Calculated properties

r2SCAN+U gives MnInGaF6 (P312) a hole effective mass mh* in the (001) plane of 2.2 m0 and an effective hole mass along the crystallographic c axis of 1.5 m0.
DFT (r2SCAN) gives tetragonal NiUC2 (P4/nmm) a real relative permittivity (n² − k²) at 633 nm of 3.2 and an imaginary part of the dielectric constant at a wavelength of 633 nm of 21.
DFT (r2SCAN) gives YCu2O4 (C2/c) a Bader volume averaged over Y sites of 11.8 Å3, a Bader volume averaged over Cu sites of 9.2 Å3 and a Bader volume averaged over O sites of 11.4 Å3.
DFT (r2SCAN) predicts that Hf2Pd9Sb (P4/mmm) has an EFG Vzz (Hf) of -1.11 ×10²¹ V/m², an electric field gradient asymmetry η at the hafnium nucleus of 0.00, a Hf quadrupolar coupling constant CQ (absolute value) of 90.8 MHz, a highest Hf NQR frequency of 19.5 MHz, an EFG Vzz (Sb) of 5.76 ×10²¹ V/m² and an electric field gradient asymmetry η at the antimony nucleus of 0.00.